DFT results

rearranged form of amorphous Si3N4 with F and NH, after replacing 1.7 N per nm² by 3 F each, reaction N(surface) + 3 HF(g) → 3 F(surface) + NH3(g), 1.16 nm² cell
functional: r²SCAN+rVV10
remark: not checked against measurements; a rebuilt layer, which a real surface needn't reach; its edge-sharing tetrahedra may be unusually reactive; one patch of a glass that a learned potential made
mean differential reaction energy over the range from zero to this coverage: -4.87 eV
mean ΔE_rxn from 0.9 nm⁻² up to this coverage: -4.94 eV

initially bare α-Al2O3(1-102) with 6.6 × 10¹⁴ O atoms/cm² each replaced by 2 Br, reaction O(surface) + 2 HBr(g) → 2 Br(surface) + H2O(g), surface area of 1.22 nm² per cell
functional: rev-vdW-DF2//r²SCAN+rVV10
remark: not checked against measurements; a rebuilt layer, which a real surface needn't reach
mean differential reaction energy over the range from zero to this coverage: -0.39 eV
mean ΔE_rxn from 4.1 nm⁻² up to this coverage: 0.49 eV

H-covered Au(100) at a coverage of 5.9 H atoms/nm², starting from the clean surface, reaction 1/2 H2(g) → H(surface), surface area of 1.34 nm² per cell
functional: rev-vdW-DF2//r²SCAN+rVV10
remark: r2SCAN+rVV10 missed its lab check
mean differential reaction energy over the range from zero to this coverage: 0.07 eV
mean ΔE_rxn from 3.0 nm⁻² up to this coverage: 0.07 eV

4H-SiC(000-1), with one H on each top C atom, after replacing 1.0 H per nm² by Br, reaction H(surface) + 1/2 Br2(g) → Br(surface) + 1/2 H2(g), 0.98 nm² cell
functional: rev-vdW-DF2//r²SCAN+rVV10
remark: r2SCAN+rVV10 missed its lab check on metals; on the hexagonally stacked one of this polytype's two terraces
mean differential reaction energy over the range from zero to this coverage: -0.05 eV

Ge(111), each top Ge atom capped by one Cl, after adsorption of 6.4 Cl nm⁻², reaction 1/2 Cl2(g) → Cl(surface), surface area of 1.25 nm² per cell
functional: HSE06//r²SCAN+rVV10
remark: r2SCAN+rVV10 missed its lab check on metals; a rebuilt layer, which a real surface needn't reach
mean differential reaction energy over the range from zero to this coverage: -0.95 eV
mean ΔE_rxn from 4.8 nm⁻² up to this coverage: -1.15 eV

reconstructed alpha-cristobalite SiO2(101) slab with NH2, 1.2 NH2 per nm² swapped for F, reaction NH2(surface) + HF(g) → F(surface) + NH3(g), surface area of 1.63 nm² per cell
functional: HSE06//r²SCAN+rVV10
remark: not checked against measurements; the surface is metastable, as it has a lower form
mean differential reaction energy over the range from zero to this coverage: -0.87 eV
mean ΔE_rxn from 0.6 nm⁻² up to this coverage: -0.91 eV

diamond(100)-(2×1), with one H on each dimer atom, after replacing 15.8 H per nm² by F, reaction H(surface) + 1/2 F2(g) → F(surface) + 1/2 H2(g), 1.01 nm² cell
functional: r²SCAN+rVV10
remark: this method missed its lab check on metals
mean differential reaction energy over the range from zero to this coverage: -1.81 eV

initially bare (10-10) surface of GaN after replacing 2.0 N per nm² with 3 Br each, reaction N(surface) + 3 HBr(g) → 3 Br(surface) + NH3(g), surface area of 0.99 nm² per cell
functional: HSE06//r²SCAN+rVV10
remark: not checked against measurements
mean differential reaction energy over the range from zero to this coverage: -3.95 eV
mean ΔE_rxn from 1.0 nm⁻² up to this coverage: -3.64 eV

initially bare α-MoO3(010), after replacing 3.1 O per nm² by S, reaction O(surface) + H2S(g) → S(surface) + H2O(g), surface area of 1.29 nm² per cell
functional: (RPA+rSE)@PBEsol//r²SCAN+rVV10
remark: not checked against measurements; rSE may overbind here; the slab may be too thin
mean differential reaction energy over the range from zero to this coverage: -0.01 eV

initially bare tetragonal SrTiO3(001), TiO2-ended, after replacing 9.9 O per nm² by S, reaction O(surface) + 1/2 S2(g) → S(surface) + 1/2 O2(g), surface area of 1.21 nm² per cell
functional: HSE06//r²SCAN+rVV10
remark: not checked against measurements; a rebuilt layer, which a real surface needn't reach
mean differential reaction energy over the range from zero to this coverage: 1.68 eV

Si(111) surface, reconstructed (2×2) with adatoms and rest atoms and initially bare, after adsorbing 5.9 HCl per square nanometre, reaction HCl(g) → HCl(surface, split or whole), surface area of 1.53 nm² per cell
functional: HSE06//r²SCAN+rVV10
remark: r2SCAN+rVV10 missed its lab check on metals; a rebuilt layer, which a real surface needn't reach
mean differential reaction energy over the range from zero to this coverage: -2.16 eV
mean ΔE_rxn from 3.9 nm⁻² up to this coverage: -1.30 eV

I-covered Ru(10-10) at a coverage of 13.1 I atoms/nm², starting from the clean surface, reaction HI(g) → I(surface) + 1/2 H2(g), surface area of 0.92 nm² per cell
functional: rev-vdW-DF2//r²SCAN+rVV10
remark: r2SCAN+rVV10 missed its lab check; a rebuilt layer, which a real surface needn't reach; its electronic state is in doubt; r2SCAN+rVV10's magnetism here may be an artefact
mean differential reaction energy over the range from zero to this coverage: -1.20 eV